Calculated properties

DFT-r2SCAN predicts that CaNbO3 (Pnma) has a resistivity temperature coefficient α at 300 K of 0.46 % per K, an electrical resistivity at 77 K of 1.5 μΩ-cm, a resistivity of a 8 nm nanowire along the most favorable of the three axes at 300 K of 36 μΩ-cm, an electronic mean free path λ at T = 300 K weighted by contribution to the current of 6.7 nm, a Drude scattering time τ at 300 K of 13 fs and an electronic thermal conductivity κ_e at 300 K estimated using the Wiedemann-Franz law of 32 W m⁻¹ K⁻¹.
DFT-r2SCAN predicts that TmCu2Ge2 (I4/mmm) has a resistivity temperature coefficient α at 300 K of 0.35 % per K, an electrical resistivity at 77 K of 2.4 μΩ-cm, a resistivity of a 8 nm nanowire along the most favorable of the three axes at 300 K of 36 μΩ-cm, an electronic mean free path λ at T = 300 K weighted by contribution to the current of 16 nm, a Drude scattering time τ at 300 K of 17 fs and an electronic thermal conductivity κ_e at 300 K estimated using the Wiedemann-Franz law of 55 W m⁻¹ K⁻¹.
DFT-r2SCAN predicts that Zr2Nb2Rh (I4/mmm) has a resistivity temperature coefficient α at 300 K of 0.36 % per K, an electrical resistivity at 77 K of 5.6 μΩ-cm, a resistivity of a 8 nm nanowire along the most favorable of the three axes at 300 K of 36 μΩ-cm, an electronic mean free path λ at T = 300 K weighted by contribution to the current of 3.1 nm, a Drude scattering time τ at 300 K of 6.4 fs and an electronic thermal conductivity κ_e at 300 K estimated using the Wiedemann-Franz law of 21 W m⁻¹ K⁻¹.
PBEsol with spin–orbit coupling gives Zr5Sn3N (P63/mcm) a resistivity temperature coefficient α at 300 K of 0.37 % per K, an electrical resistivity at 77 K of 11 μΩ-cm, a resistivity of a 8 nm nanowire along the most favorable of the three axes at 300 K of 56 μΩ-cm, an electronic mean free path λ at T = 300 K weighted by contribution to the current of 4.1 nm, a Drude scattering time τ at 300 K of 12 fs and an electronic thermal conductivity κ_e at 300 K estimated using the Wiedemann-Franz law of 11 W m⁻¹ K⁻¹.
DFT-r2SCAN predicts that SrBi3 (Pm-3m) has a resistivity temperature coefficient α at 300 K of 0.34 % per K, an electrical resistivity at 77 K of 11 μΩ-cm, a resistivity of a 8 nm nanowire along the most favorable of the three axes at 300 K of 57 μΩ-cm, an electronic mean free path λ at T = 300 K weighted by contribution to the current of 3.2 nm, a Drude scattering time τ at 300 K of 2.6 fs and an electronic thermal conductivity κ_e at 300 K estimated using the Wiedemann-Franz law of 17 W m⁻¹ K⁻¹.
DFT-r2SCAN gives CuGeAsTe (R3m) a resistivity temperature coefficient α at 300 K of 0.36 % per K, an electrical resistivity at 77 K of 9.0 μΩ-cm, a resistivity of a 8 nm nanowire along the most favorable of the three axes at 300 K of 85 μΩ-cm, an electronic mean free path λ at T = 300 K weighted by contribution to the current of 8.4 nm, a Drude scattering time τ at 300 K of 15 fs and an electronic thermal conductivity κ_e at 300 K estimated using the Wiedemann-Franz law of 15 W m⁻¹ K⁻¹.
DFT-r2SCAN gives Sc3As2Te (I4/mmm) a resistivity temperature coefficient α at 300 K of 0.37 % per K, an electrical resistivity at 77 K of 2.8 μΩ-cm, a resistivity of a 8 nm nanowire along the most favorable of the three axes at 300 K of 39 μΩ-cm, an electronic mean free path λ at T = 300 K weighted by contribution to the current of 9.9 nm, a Drude scattering time τ at 300 K of 15 fs and an electronic thermal conductivity κ_e at 300 K estimated using the Wiedemann-Franz law of 34 W m⁻¹ K⁻¹.
PBEsol with spin–orbit coupling gives Ni3Sn4 (C2/m) a resistivity temperature coefficient α at 300 K of 0.36 % per K, an electrical resistivity at 77 K of 2.2 μΩ-cm, a resistivity of a 8 nm nanowire along the most favorable of the three axes at 300 K of 20 μΩ-cm, an electronic mean free path λ at T = 300 K weighted by contribution to the current of 12 nm, a Drude scattering time τ at 300 K of 16 fs and an electronic thermal conductivity κ_e at 300 K estimated using the Wiedemann-Franz law of 58 W m⁻¹ K⁻¹.
DFT-r2SCAN predicts that Ti3Rh2In3 (P-62m) has a resistivity temperature coefficient α at 300 K of 0.37 % per K, an electrical resistivity at 77 K of 7.7 μΩ-cm, an electronic mean free path λ at T = 300 K weighted by contribution to the current of 5.6 nm, a Drude scattering time τ at 300 K of 14 fs, an electronic thermal conductivity κ_e at 300 K estimated using the Wiedemann-Franz law of 13 W m⁻¹ K⁻¹ and an unscreened plasma energy ħω_pl of 2.5 eV.
DFT-r2SCAN predicts that SrMg (Pm-3m) has a resistivity temperature coefficient α at 300 K of 0.35 % per K, an electrical resistivity at 77 K of 3.5 μΩ-cm, a resistivity of a 8 nm nanowire along the most favorable of the three axes at 300 K of 29 μΩ-cm, an electronic mean free path λ at T = 300 K weighted by contribution to the current of 8.2 nm, a Drude scattering time τ at 300 K of 12 fs and an electronic thermal conductivity κ_e at 300 K estimated using the Wiedemann-Franz law of 39 W m⁻¹ K⁻¹.
DFT-r2SCAN predicts that La2Cu2GeSi (P-6m2) has a resistivity temperature coefficient α at 300 K of 0.36 % per K, an electrical resistivity at 77 K of 9.8 μΩ-cm, a resistivity of a 8 nm nanowire along the most favorable of the three axes at 300 K of 81 μΩ-cm, an electronic mean free path λ at T = 300 K weighted by contribution to the current of 11 nm, a Drude scattering time τ at 300 K of 20 fs and an electronic thermal conductivity κ_e at 300 K estimated using the Wiedemann-Franz law of 13 W m⁻¹ K⁻¹.
DFT-r2SCAN predicts that DyPd2Si2 (I4/mmm) has a resistivity temperature coefficient α at 300 K of 0.37 % per K, an electrical resistivity at 77 K of 2.4 μΩ-cm, a resistivity of a 8 nm nanowire along the most favorable of the three axes at 300 K of 16 μΩ-cm, an electronic mean free path λ at T = 300 K weighted by contribution to the current of 8.4 nm, a Drude scattering time τ at 300 K of 11 fs and an electronic thermal conductivity κ_e at 300 K estimated using the Wiedemann-Franz law of 51 W m⁻¹ K⁻¹.
DFT-r2SCAN predicts that LaNi4B (P6/mmm) has a resistivity temperature coefficient α at 300 K of 0.38 % per K, an electrical resistivity at 77 K of 4.0 μΩ-cm, a resistivity of a 8 nm nanowire along the most favorable of the three axes at 300 K of 19 μΩ-cm, an electronic mean free path λ at T = 300 K weighted by contribution to the current of 6.7 nm, a Drude scattering time τ at 300 K of 16 fs and an electronic thermal conductivity κ_e at 300 K estimated using the Wiedemann-Franz law of 28 W m⁻¹ K⁻¹.
DFT-r2SCAN gives ErPdAl (Pnma) a resistivity temperature coefficient α at 300 K of 0.36 % per K, an electrical resistivity at 77 K of 5.1 μΩ-cm, a resistivity of a 8 nm nanowire along the most favorable of the three axes at 300 K of 33 μΩ-cm, an electronic mean free path λ at T = 300 K weighted by contribution to the current of 7.5 nm, a Drude scattering time τ at 300 K of 13 fs and an electronic thermal conductivity κ_e at 300 K estimated using the Wiedemann-Franz law of 27 W m⁻¹ K⁻¹.
DFT-r2SCAN predicts that Ti8ON7 (Fm-3m) has a resistivity temperature coefficient α at 300 K of 0.45 % per K, an electrical resistivity at 77 K of 2.1 μΩ-cm, a resistivity of a 8 nm nanowire along the most favorable of the three axes at 300 K of 39 μΩ-cm, an electronic mean free path λ at T = 300 K weighted by contribution to the current of 4.0 nm, a Drude scattering time τ at 300 K of 7.1 fs and an electronic thermal conductivity κ_e at 300 K estimated using the Wiedemann-Franz law of 23 W m⁻¹ K⁻¹.
DFT-r2SCAN predicts that TmPtIn (P-62m) has a resistivity temperature coefficient α at 300 K of 0.34 % per K, an electrical resistivity at 77 K of 8.1 μΩ-cm, a resistivity of a 8 nm nanowire along the most favorable of the three axes at 300 K of 27 μΩ-cm, an electronic mean free path λ at T = 300 K weighted by contribution to the current of 5.0 nm, a Drude scattering time τ at 300 K of 7.6 fs and an electronic thermal conductivity κ_e at 300 K estimated using the Wiedemann-Franz law of 19 W m⁻¹ K⁻¹.
PBEsol with spin–orbit coupling predicts that SrPtGe3 (I4mm) has a resistivity temperature coefficient α at 300 K of 0.36 % per K, an electrical resistivity at 77 K of 3.8 μΩ-cm, a resistivity of a 8 nm nanowire along the most favorable of the three axes at 300 K of 42 μΩ-cm, an electronic mean free path λ at T = 300 K weighted by contribution to the current of 9.0 nm, a Drude scattering time τ at 300 K of 11 fs and an electronic thermal conductivity κ_e at 300 K estimated using the Wiedemann-Franz law of 33 W m⁻¹ K⁻¹.
PBEsol with spin–orbit coupling predicts that YPt2Sn (P63/mmc) has a resistivity temperature coefficient α at 300 K of 0.35 % per K, an electrical resistivity at 77 K of 4.0 μΩ-cm, a resistivity of a 8 nm nanowire along the most favorable of the three axes at 300 K of 29 μΩ-cm, an electronic mean free path λ at T = 300 K weighted by contribution to the current of 7.9 nm, a Drude scattering time τ at 300 K of 12 fs and an electronic thermal conductivity κ_e at 300 K estimated using the Wiedemann-Franz law of 35 W m⁻¹ K⁻¹.
DFT-r2SCAN gives Sc2SiTe (R-3m) a resistivity temperature coefficient α at 300 K of 0.40 % per K, an electrical resistivity at 77 K of 2.4 μΩ-cm, a resistivity of a 8 nm nanowire along the most favorable of the three axes at 300 K of 81 μΩ-cm, an electronic mean free path λ at T = 300 K weighted by contribution to the current of 24 nm, a Drude scattering time τ at 300 K of 40 fs and an electronic thermal conductivity κ_e at 300 K estimated using the Wiedemann-Franz law of 34 W m⁻¹ K⁻¹.
DFT-r2SCAN predicts that ZrNiAl-type LaPdSn has a resistivity temperature coefficient α at 300 K of 0.34 % per K, an electrical resistivity at 77 K of 9.6 μΩ-cm, a resistivity of a 8 nm nanowire along the most favorable of the three axes at 300 K of 40 μΩ-cm, an electronic mean free path λ at T = 300 K weighted by contribution to the current of 12 nm, a Drude scattering time τ at 300 K of 24 fs and an electronic thermal conductivity κ_e at 300 K estimated using the Wiedemann-Franz law of 16 W m⁻¹ K⁻¹.
DFT-r2SCAN predicts that ErCoSi2 (Cmcm) has a resistivity temperature coefficient α at 300 K of 0.38 % per K, an electrical resistivity at 77 K of 3.1 μΩ-cm, a resistivity of a 8 nm nanowire along the most favorable of the three axes at 300 K of 22 μΩ-cm, an electronic mean free path λ at T = 300 K weighted by contribution to the current of 5.8 nm, a Drude scattering time τ at 300 K of 9.5 fs and an electronic thermal conductivity κ_e at 300 K estimated using the Wiedemann-Franz law of 33 W m⁻¹ K⁻¹.
PBEsol with spin–orbit coupling predicts that Hf2Ni (I4/mcm) has a resistivity temperature coefficient α at 300 K of 0.35 % per K, an electrical resistivity at 77 K of 32 μΩ-cm, a resistivity of a 8 nm nanowire along the most favorable of the three axes at 300 K of 140 μΩ-cm, an electronic mean free path λ at T = 300 K weighted by contribution to the current of 2.1 nm, a Drude scattering time τ at 300 K of 12 fs and an electronic thermal conductivity κ_e at 300 K estimated using the Wiedemann-Franz law of 4.5 W m⁻¹ K⁻¹.
DFT-r2SCAN gives Sc3NiC4 (Immm) a resistivity temperature coefficient α at 300 K of 0.48 % per K, an electrical resistivity at 77 K of 1.6 μΩ-cm, a resistivity of a 8 nm nanowire along the most favorable of the three axes at 300 K of 34 μΩ-cm, an electronic mean free path λ at T = 300 K weighted by contribution to the current of 9.2 nm, a Drude scattering time τ at 300 K of 20 fs and an electronic thermal conductivity κ_e at 300 K estimated using the Wiedemann-Franz law of 21 W m⁻¹ K⁻¹.
DFT-r2SCAN gives Ag3Sn (I4/mmm) a resistivity temperature coefficient α at 300 K of 0.34 % per K, an electrical resistivity at 77 K of 2.2 μΩ-cm, a resistivity of a 8 nm nanowire along the most favorable of the three axes at 300 K of 22 μΩ-cm, an electronic mean free path λ at T = 300 K weighted by contribution to the current of 12 nm, a Drude scattering time τ at 300 K of 9.5 fs and an electronic thermal conductivity κ_e at 300 K estimated using the Wiedemann-Franz law of 71 W m⁻¹ K⁻¹.
DFT-r2SCAN gives caesium graphite (CsC8) (P6/mmm) a resistivity temperature coefficient α at 300 K of 0.52 % per K, an electrical resistivity at 77 K of 2.0 μΩ-cm, a resistivity of a 8 nm nanowire along the most favorable of the three axes at 300 K of 16 μΩ-cm, an electronic mean free path λ at T = 300 K weighted by contribution to the current of 19 nm, a Drude scattering time τ at 300 K of 26 fs and an electronic thermal conductivity κ_e at 300 K estimated using the Wiedemann-Franz law of 58 W m⁻¹ K⁻¹.
DFT-r2SCAN gives Rh2ZrIn (I4/mmm) a resistivity temperature coefficient α at 300 K of 0.35 % per K, an electrical resistivity at 77 K of 2.5 μΩ-cm, a resistivity of a 8 nm nanowire along the most favorable of the three axes at 300 K of 7.4 μΩ-cm, an electronic mean free path λ at T = 300 K weighted by contribution to the current of 13 nm, a Drude scattering time τ at 300 K of 17 fs and an electronic thermal conductivity κ_e at 300 K estimated using the Wiedemann-Franz law of 52 W m⁻¹ K⁻¹.
DFT-r2SCAN gives Ag9ZnIn2 (P4/mmm) a resistivity temperature coefficient α at 300 K of 0.34 % per K, an electrical resistivity at 77 K of 1.5 μΩ-cm, a resistivity of a 8 nm nanowire along the most favorable of the three axes at 300 K of 17 μΩ-cm, an electronic mean free path λ at T = 300 K weighted by contribution to the current of 16 nm, a Drude scattering time τ at 300 K of 12 fs and an electronic thermal conductivity κ_e at 300 K estimated using the Wiedemann-Franz law of 110 W m⁻¹ K⁻¹.
DFT-r2SCAN gives HfRh3Zn2 (P-3m1) a resistivity temperature coefficient α at 300 K of 0.36 % per K, an electrical resistivity at 77 K of 1.7 μΩ-cm, a resistivity of a 8 nm nanowire along the most favorable of the three axes at 300 K of 28 μΩ-cm, an electronic mean free path λ at T = 300 K weighted by contribution to the current of 19 nm, a Drude scattering time τ at 300 K of 28 fs and an electronic thermal conductivity κ_e at 300 K estimated using the Wiedemann-Franz law of 71 W m⁻¹ K⁻¹.
PBEsol with spin–orbit coupling predicts that BaZnSn (P63/mmc) has a resistivity temperature coefficient α at 300 K of 0.34 % per K, an electrical resistivity at 77 K of 15 μΩ-cm, a resistivity of a 8 nm nanowire along the most favorable of the three axes at 300 K of 110 μΩ-cm, an electronic mean free path λ at T = 300 K weighted by contribution to the current of 10 nm, a Drude scattering time τ at 300 K of 22 fs and an electronic thermal conductivity κ_e at 300 K estimated using the Wiedemann-Franz law of 10 W m⁻¹ K⁻¹.
PBEsol with spin–orbit coupling gives Ba2PtIrN2 (Pmmm) a resistivity temperature coefficient α at 300 K of 0.44 % per K, an electrical resistivity at 77 K of 0.90 μΩ-cm, a resistivity of a 8 nm nanowire along the most favorable of the three axes at 300 K of 5.8 μΩ-cm, an electronic mean free path λ at T = 300 K weighted by contribution to the current of 31 nm, a Drude scattering time τ at 300 K of 43 fs and an electronic thermal conductivity κ_e at 300 K estimated using the Wiedemann-Franz law of 120 W m⁻¹ K⁻¹.
PBEsol with spin–orbit coupling predicts that BaSn5 (P6/mmm) has a resistivity temperature coefficient α at 300 K of 0.34 % per K, an electrical resistivity at 77 K of 5.9 μΩ-cm, a resistivity of a 8 nm nanowire along the most favorable of the three axes at 300 K of 28 μΩ-cm, an electronic mean free path λ at T = 300 K weighted by contribution to the current of 5.4 nm, a Drude scattering time τ at 300 K of 5.1 fs and an electronic thermal conductivity κ_e at 300 K estimated using the Wiedemann-Franz law of 28 W m⁻¹ K⁻¹.
DFT-r2SCAN predicts that Sc2MgRh3 (P4/mmm) has a resistivity temperature coefficient α at 300 K of 0.37 % per K, an electrical resistivity at 77 K of 0.71 μΩ-cm, a resistivity of a 8 nm nanowire along the most favorable of the three axes at 300 K of 14 μΩ-cm, an electronic mean free path λ at T = 300 K weighted by contribution to the current of 33 nm, a Drude scattering time τ at 300 K of 40 fs and an electronic thermal conductivity κ_e at 300 K estimated using the Wiedemann-Franz law of 150 W m⁻¹ K⁻¹.